SiO2 on (11-20)-oriented SiC (4H polytype), C atom (bonded to 1 C at 1.58 Å and 3 Si at 1.89 to 1.96 Å; 1.7 Å from the defect's centre; 3.7 Å into the 4H-SiC from the interface) at a Si vacancy (charge -1; spin moment 1 μB; 2.2 Å into the 4H-SiC from the interface) in a stack
functional: HSE06 ΔSCF
remark: atoms' shifts narrowly missed their lab check; one small model of the interface; the mean of any spin-split line; includes a wider rearrangement of the stack; atoms move off their sites
C 1s core-level shift (CLS) referenced to the average binding energy inside the 4H-SiC with the defect absent: 0.46 eV

C49-TiSi2(021), Si termination, with H in a subsurface interstitial site, axes a < c < b, 1.2 H atoms/nm², most stable site 2.37 to 4.73 Å deep
functional: rev-vdW-DF2
remark: the real surface would probably be partly covered by its own adatoms
H height above the topmost atoms of the clean surface: -3.88 angstrom
H–Si nearest-neighbour distance: 1.74 angstrom
H–Ti nearest-neighbour distance: 1.90 angstrom
Bader charge on H: -0.60 e

MgO, substitutional Ti on the Mg site (TiMg), charge 0, spin 1, about C2h symmetry, nucleus: O with 6 Mg at 2.10 to 2.11 Å, 4.7 Å from the atom with the most spin, mean of 12 alike
functional: HSE06
¹⁷O A-tensor eigenvalue of smallest magnitude: -0.18 MHz
principal component of A(¹⁷O) with the second-largest magnitude: -0.19 MHz
oxygen-17 hyperfine interaction tensor eigenvalue farthest from zero: -0.55 MHz
core spin-polarisation contribution to A_iso(¹⁷O): 0.01 MHz

NH2/NH-terminated β-Si3N4(0001) (6.0 NH2/nm², 6.0 NH/nm²), etch step (*N)2(*NH)SiH + HCl(g) → (*N)2(*NH)SiCl + H2(g) (HCl replacing H), 1.50 nm² cell
functional: RPBE//r²SCAN+rVV10
remark: not checked against measurements; a proton is already shared or passed in the adsorbed state
adsorption energy of the pre-reaction complex (negative if exothermic): -0.53 eV

amorphous oxide of Ga and Zn in the atomic ratio 5:1, Ga atom (bonded to 5 O; to 4 O without the defect; 3.50 Å from the defect) at an O vacancy holding two H (charge 0; as two H on metals; the missing O was bonded to 3 Ga; nearest metals Ga at 1.7 Å, Ga at 1.9 Å, Ga at 2.1 Å, Zn at 2.9 Å and Ga at 3.0 Å)
functional: HSE06 on r²SCAN geometries
remark: such values missed their lab check; a learned potential made the glass
NQCC C_Q for Ga-71: 19.0 MHz

amorphous HfO2 with 6.7 OH per nm², band of the antisymmetric deformation of CH3 bonded to Si (6 modes per cell) at the reacting site after the step O-H* + SiMe3(NMe2) → O-SiMe3* + HNMe2, 1.2 nm² cell
functional: GGA-PBEsol
remark: not checked against measurements; one small patch, and a learned potential made the glass; the product may have lower forms; rough, from few k-points
IR intensity per cell summed over both in-plane directions: 11 km/mol

amorphous oxide of Ga and Zn in the atomic ratio 2:1, O atom (bonded to 2 Ga and 1 Zn; to 2 Ga and 2 Zn without the defect; 2.45 Å from the defect) at an O vacancy holding two H (charge +2; as one H on metal and a hydroxyl; the missing O was bonded to 2 Ga and 2 Zn; nearest metals Ga at 1.7 Å, Ga at 2.3 Å, Zn at 2.4 Å, Zn at 2.5 Å and Ga at 3.5 Å)
functional: HSE06 on r²SCAN geometries
remark: such values missed their lab check; a learned potential made the glass
¹⁷O quadrupole coupling C_Q (eQV_zz/h): 5.42 MHz

quartz-type GeO2, substitutional N on the O site (NO), net spin 1 μB at charge 0 and 0 μB at charge -1
functional: r²SCAN
remark: such values missed their lab check
0 K emission peak width (FWHM) for capture of a VBM hole by the -1 charge state: 0.52 eV

TiO2 (P4_2/mnm), cleavage along the (001) plane, rutile-type structure, cut between atomic planes 1.48 Å apart, with Ti and O outermost on both sides
functional: r²SCAN
remark: not checked against measurements
unrelaxed cleavage energy (total for both faces): 5.48 J m-2
ideal cleavage strength (rigid separation): 40.4 GPa
displacement jump at peak traction: 0.49 angstrom
unrelaxed work of separation per bond broken: 1.81 eV

GaN(10-10), with one NH2 on each top Ga and one H on each top N, reaction N-Ga(NMe2)2* + NH3 → N-Ga(NH2)(NMe2)* + HNMe2 (co-reactant's ligand exchange; following N-H* + Ga(NMe2)3 → N-Ga(NMe2)2* + HNMe2; the grafted Ga is bonded to one NH and one NH2 of the surface), 0.99 nm² cell
functional: r²SCAN+rVV10
newly formed Ga–N bond distance in the final state: 1.86 angstrom
newly formed H–N bond distance in the final state: 1.02 angstrom

W substituting for Al at the Σ3 (111)[1-10] symmetric tilt grain boundary in CsCl-type NiAl, 1.76 solute atoms per nm²
functional: GGA-PBEsol
remark: not checked against measurements
segregation energy at the most favorable site relative to the corresponding bulk NiAl site, negative if segregating: -0.67 eV

the reaction Ni(CH2CHCH2)(Cp)* → Ni(CH2CHCH2)* + (Cp)* on Ni-terminated δ-Ni2Si(100) (axes b < a < c) precovered with 4.8 I per nm², 1.05 nm² cell
functional: RPBE//rev-vdW-DF2
remark: the layer rearranges into a higher form than its reference, and a lower one may exist
transition-state energy relative to the gas-phase reactant: 2.79 eV